Simulation summary

titanium monosilicide (space group Cmmm) was studied in RPBE, where its density of states within about 0.2 eV of the Fermi level equals 0.586 states/eV per atom.
Within r²SCAN+rVV10, Hf2TaS3Se3 (space group P3m1) (-3.6% biaxial strain in the (0001) plane, other dimensions held) is found to have a density of states within about 0.2 eV of the Fermi level of 0.261 states/eV per atom.